tetragonal BaPdCuSb2 in P4/nmm, #129 | PBEsol | D(E) averaged from about 0.4 eV below to about 0.4 eV above E_F: 0.390 states/eV per atom
orthorhombic CsAlCl4 in Pnma, #62, neutral missing Al atom (VAl), cell size N_atoms = 24 | r2SCAN (remark: doubtful: the cell, or its vacuum, may be too small for this result) | calculated largest gap near E_F: 2.888 eV | calculated ε(lowest unoccupied) − ε(highest occupied): 1.281 eV
cubic RhPd3 in Pm-3m, #221, neutral Rh-on-Pd antisite defect (RhPd), supercell of 32 atoms, under rhodium-rich conditions | MACE-MPA-0 (machine-learned potential) | defect formation energy: 0.19 eV
monoclinic Rb2OsF2Cl4 in C2/m, #12, neutral missing F atom (VF), cell size N_atoms = 36 | B3LYP | calculated largest gap near E_F: 1.696 eV | calculated ε(lowest unoccupied) − ε(highest occupied): 1.696 eV | total spin moment m_s of the cell: 7 Bohr magnetons | maximum local spin moment: 1.153 Bohr magnetons